Simulation summary

rev-vdW-DF2 gives an ordered monolayer of the aminosilane C16H37NSi (O-H* + R-SiMe2(NMe2) → O-SiMe2R* + HNMe2, R = dodecyl) on fully OH-capped 4H-SiC(0001) surface, one OH per topmost Si (areal density 2.04 nm⁻², 1-molecule supercell) (remark: this kind of calculation missed its lab check; on the hexagonally stacked one of this polytype's two terraces) a monolayer thickness (from the uncoated surface's top atom to the molecules', not counting H) of 8.6 Å.

r²SCAN+rVV10 on rev-vdW-DF2 geometries gives an ordered monolayer of the phosphonic acid C12H27O3P (R-PO(OH)2 → RPO3H* + ½ H2, R = dodecyl) on Pt(111) (clean surface) (remark: not checked against measurements; a small difference, which magnifies errors; at one density or more, includes a rearrangement of the surface) a reaction energy per added molecule (on going from 4.28 to 5.00 per nm², negative if favourable) of -2.3 eV.

RPBE//r²SCAN+rVV10 gives the removal of one surface atom as H2O(g) on α-quartz SiO2(10-10) with 7.6 vicinal silanols per nm², after adsorbing 3.1 HCl per nm² (1.31 nm² cell) (remark: not checked against measurements; an upper bound) a removal energy (at the easiest site found, with any ligands taken from the surface) of 0.61 eV.

HSE06 on r²SCAN geometries gives an In atom (bonded to 5 O; 2.81 Å from the defect) at an O vacancy holding two H (charge 0; as two H on metals; the missing O was bonded to 3 In and 1 Zn; nearest metals Zn at 2.3 Å, In at 2.3 Å, In at 2.4 Å, In at 2.5 Å and In at 3.0 Å) in amorphous In-Ga-Zn oxide (In:Ga:Zn = 1:3:6) (remark: such values missed their lab check, which had only other elements; a learned potential made the glass) a quadrupole coupling C_Q of ¹¹⁵In of -167 MHz.

r²SCAN+rVV10 gives the reaction O-H* + AlMe3 → O-AlMe2* + CH4 (first ligand exchange) on hydroxylated HfO2(-111) (monoclinic) with 2.3 terminal OH, 2.3 bridging OH and 2.3 H2O per square nanometre (1.31 nm² surface cell) (remark: other bonds change too) a zero-point correction to the activation barrier (from the adsorbed state) of -0.10 eV and a zero-point correction to the adsorption energy before reaction of 0.07 eV.

PBEsol gives copper at the coincidence-lattice interface between the (110) face of Mo and the (0001) face of Ti (Γ = 1/1.05 atoms/nm², 15:14 interface supercell, twisted by 0.4°, Ti lattice strained 1.4% and -0.6%) (remark: not checked against measurements; an idealized interface, with no sites tried inside the Ti; the partner has distorted; may depend strongly on the coverage) a segregation energy from a substitutional site in bulk Mo (negative if bound) (most stable site) of -1.64 eV.

r²SCAN gives an O atom (bonded to 1 In and 3 Zn; 2.96 Å from the defect) (the higher in shift of 2 such) at an O vacancy (charge +2; the missing O was bonded to 2 In and 2 Zn; nearest metals Zn at 2.3 Å, Zn at 2.4 Å, In at 2.4 Å, In at 2.7 Å and Zn at 2.9 Å) in a-InZnO (In:Zn = 1:5) (remark: not checked against measurements; a learned potential made the glass; without the cell's charged background, about 0.2 eV higher per unit of positive charge; with the core hole its sign may differ) an initial-state O 1s binding-energy shift (relative to its element's mean in the defect-free film) of 0.31 eV and an initial-state O 1s binding-energy shift (relative to the same atom without the defect) of 0.30 eV.

r²SCAN predicts that an In atom (bonded to 5 O; 3.68 Å from the defect) at an O vacancy holding one H (charge -1; as H on metal; the missing O was bonded to 2 In and 1 Ga; nearest metals Ga at 1.6 Å, In at 1.6 Å, In at 2.8 Å, Ga at 3.2 Å and Zn at 3.5 Å) in amorphous InGaZnO_x (In/Ga/Zn molar ratio 2/1/2) (remark: not checked against measurements; a learned potential made the glass; it may ionize in a larger cell; metals trap two of the electrons, and in HSE06 such forms are almost never as stable as charge +1; without the cell's charged background, about 0.2 eV higher per unit of positive charge; with the core hole its sign may differ) has an initial-state In 1s binding-energy shift (relative to its element's mean in the defect-free film) of 0.03 eV and an initial-state In 1s binding-energy shift (relative to the same atom without the defect) of -0.13 eV.

rev-vdW-DF2 predicts that Si3H8(ads) → SiH3SiH2SiH2(ads) + H(ads) on Si-terminated IrSi(011), axes b < a < c, at an Si precoverage of 7.6 nm⁻² (surface cell area 1.57 nm²) (remark: this method missed its lab check on clean surfaces' barriers) has an activation barrier from the adsorbed reactant of 0.45 eV, a reverse activation barrier from the separately adsorbed products of 1.44 eV and an energy of the transition state relative to the gas-phase reactant of -0.15 eV.

r²SCAN predicts that cleavage through a sheet of Co on Ru sites in the (0001) plane of Ru (space group P63/mmc) (15.79 Co per nm² or 1 per primitive cell of the plane, neutral cell, cut between atomic planes 2.13 Å apart) has a rigid separation energy (at a rigid opening of 0.25 Å) of 0.368 J/m², a rigid separation energy (at a rigid opening of 0.45 Å) of 0.938 J/m², a rigid separation energy (at a rigid opening of 0.65 Å) of 1.583 J/m², a rigid separation energy (at a rigid opening of 0.9 Å) of 2.367 J/m², a rigid separation energy (at a rigid opening of 1.4 Å) of 3.527 J/m² and a rigid separation energy (at a rigid opening of 2.2 Å) of 4.378 J/m².

r²SCAN predicts that GaAs (F-43m) with Zr on 6.25% of the Ga sites (1.4×10²¹ cm⁻³) (periodic array of neutral dopants, at the undoped r2SCAN lattice, no spin-orbit coupling) (remark: not checked against measurements; one dopant per cell can't show mixed charge states) has a number of free carriers per dopant in the host's bands of 0.00.

RPBE predicts that ruthenium monosilicide (RuSi) (space group Pm-3m) (uniaxial strain εzz, z ⊥ (111), εxx = εyy = εxy = 0) (remark: past the first instability in r2SCAN) has a true tensile stress (at 9% tensile strain) of 20.2 GPa, a true tensile stress (at 12% tensile strain) of 23.6 GPa, a true tensile stress (at 15% tensile strain) of 26.0 GPa, a true tensile stress (at 18% tensile strain) of 27.6 GPa, a true tensile stress (at 21% tensile strain) of 28.6 GPa and a true tensile stress (at 24% tensile strain) of 29.2 GPa.